A molybdenum interstitial in Ge was studied in DFT-r2SCAN (remark: this charge state isn't settled), where its shortest Mo–Ge bond length, q = 0 equals 2.46 angstrom.